Calculated properties

Calculations on Ni substituting for Ta in 1T-TaS2 (P-3m1) (1 in 9) with r2SCAN+rVV10 yield a substitution energy of 2.31 eV.